DFT (PBEsol) gives HfZrSi2Se2 (space group #74) an energy of mixing from ZrSiSe and HfSiSe in the P4/nmm structure of -0.066 meV/atom.